Q: What does B3LYP-D4/C-PCM give for the fourth transition state in the aqueous cleavage of the Si-O bond of Si(NH2)3-OSiH3 (a cluster model of silicon oxynitride) by HF2⁻ with NH4⁺ (3 further explicit waters, etchant at 1 mol/L, its parts already together, associative path; at this point: Si-O breaks and H transfer)?
A: The Si-O distance (bond to the leaving group) is 2.812 Å and the magnitude of the imaginary frequency is 53 cm-1.

Q: What does B3LYP-D4/C-PCM give for the first intermediate for Si-O bond breaking with aqueous HF2⁻ as the etching species (SiO2 represented by the Si(OSiH3)F2-OSiH3 cluster) (1 further explicit water, etchant at 1 mol/L, associative path; at this point: adduct)?
A: The Si-O distance (bond to the leaving group) is 1.675 Å.

Q: What does B3LYP-D4/C-PCM give for the third intermediate in the aqueous cleavage of the Si-O bond of SiF3-OGa(OH)2(H2O) (a cluster model of a silicate of Ga) by OH⁻ (3 further explicit waters, etchant at 1 mol/L, associative path; at this point: adduct)?
A: The Si-O distance (bond to the leaving group) is 1.704 Å.

Task: estimate the B3LYP-D4/C-PCM result for TS1 for Si–O cleavage by HF in the SiO2 cluster model Si(OH)3-OSi(OH)2F in aqueous solution (3 further explicit waters, etchant at 1 mol/L, associative path; at this point: Si-F forms and 2 H transfers).
Answer: Si-O distance (bond to the leaving group) 1.673 Å, magnitude of the imaginary frequency 157 cm-1, Si-F distance (forming bond) 2.159 Å and angle between the forming bond and the bond to the leaving group 179 degrees

Q: What does B3LYP-D4/C-PCM give for the second intermediate state on the reaction path for Si–O bond rupture by H3PO4 in water-solvated Si(OH)2F-OSiH3 (cluster model for SiO2) (6 further explicit waters, etchant at 1 mol/L, associative path; at this point: adduct)?
A: The Si-O distance (bond to the leaving group) is 1.970 Å.

Q: What does B3LYP-D4/C-PCM give for the third intermediate in the aqueous cleavage of the Si-O bond of SiF3-OSi(OSiH3)3 (a cluster model of SiO2) by water (helped by H3PO4) (3 further explicit waters, etchant at 1 mol/L, associative path; at this point: adduct) (remark: a structure keeps a stray imaginary mode)?
A: The Si-O distance (bond to the leaving group) is 1.875 Å.

Task: estimate the B3LYP-D4/C-PCM result for Si(OH)F2-OSiH3 + H2O (aq), TS3 of Si-O cleavage, SiO2 cluster model (2 further explicit waters, in pure water, associative path; at this point: Si-O breaks).
Answer: Si-O distance (bond to the leaving group) 2.240 Å and magnitude of the imaginary frequency 132 cm-1

Task: estimate the B3LYP-D4/C-PCM result for the second intermediate in the aqueous cleavage of the Si-O bond of Si(OH)F2-OH by H2F3⁻ (3 further explicit waters, etchant at 1 mol/L, associative path; at this point: adduct).
Answer: Si-O distance (bond to the leaving group) 1.855 Å

Q: What does B3LYP-D4/C-PCM give for the second transition state in the aqueous cleavage of the Si-O bond of Si-OH at a corner of the cage Si4O6, whose other corners bear H (a cluster model of SiO2) by water (helped by H3PO4) (3 further explicit waters, etchant at 1 mol/L, associative path; at this point: 2 H transfers) (remark: a structure keeps a stray imaginary mode)?
A: The Si-O distance (bond to the leaving group) is 1.653 Å and the magnitude of the imaginary frequency is 665 cm-1.

Q: What does B3LYP-D4/C-PCM give for the fifth transition state in the aqueous cleavage of the Si-O bond of SiF3-OSiH3 (a cluster model of SiO2) by F⁻ (6 further explicit waters, etchant at 1 mol/L, associative path; at this point: Si-O breaks)?
A: The Si-O distance (bond to the leaving group) is 2.642 Å and the magnitude of the imaginary frequency is 50 cm-1.

Task: estimate the B3LYP-D4/C-PCM result for the first intermediate in the aqueous cleavage of the Si-O bond of Si(OH)2-O in the ring Si(OH)2O(SiH2O)3 (a cluster model of SiO2) by H3PO4 with H3O⁺ (3 further explicit waters, etchant at 1 mol/L, its parts already together, associative path; at this point: adduct).
Answer: Si-O distance (bond to the leaving group) 1.638 Å

Task: estimate the B3LYP-D4/C-PCM result for the second transition state in the aqueous cleavage of the Si-O bond of Si(CH3)(OH)2-OSiH3 (a cluster model of a low-k organosilicate) by acid hydrolysis with H3O⁺ (1 further explicit water, etchant at 1 mol/L, associative path; at this point: Si-O breaks and H transfer).
Answer: Si-O distance (bond to the leaving group) 2.248 Å and magnitude of the imaginary frequency 110 cm-1

Task: estimate the ωB97X-D3(BJ) result for the reactant complex of the gas-phase reaction MoO2(acac)2 + SiH(NH2)3 → MoH(O)2(acac) + Si(NH2)3(OC(CH3)(CHC(O)(CH3))) (singlet; second reactant: a molecular model of a hydride on nitride; surface modeled: silicon nitride; acac: acetylacetonate).
Answer: Si-O distance (bond that the reaction forms) 3.94 Å and Si-O Mayer bond order (bond that the reaction forms) 0.00

Task: estimate the B3LYP-D4/C-PCM result for the intermediate in the aqueous cleavage of the Si-O bond of Si(CH3)2-O in the ring Si(CH3)2O(SiH2O) (a cluster model of a low-k organosilicate) by HF (3 further explicit waters, etchant at 1 mol/L, associative path; at this point: adduct) (remark: a structure keeps a stray imaginary mode).
Answer: Si-O distance (bond to the leaving group) 1.764 Å, Si-F distance (new bond) 1.766 Å and angle between the new bond and the bond to the leaving group 88 degrees

Task: estimate the B3LYP-D4/C-PCM result for the third transition state in the aqueous cleavage of the Si-O bond of Si(OH)3-OSi(NH2)3 (a cluster model of silicon oxynitride) by water (3 further explicit waters, in pure water, associative path; at this point: Si-O breaks).
Answer: Si-O distance (bond to the leaving group) 2.218 Å and magnitude of the imaginary frequency 165 cm-1

Q: What does B3LYP-D4/C-PCM give for the first intermediate in the cleavage of the Si–O bond of the SiO2 cluster model SiF3-OSiH3 by H3PO4 in aqueous solution (no further explicit waters, etchant at 1 mol/L, associative path; at this point: adduct)?
A: The Si-O distance (bond to the leaving group) is 1.660 Å.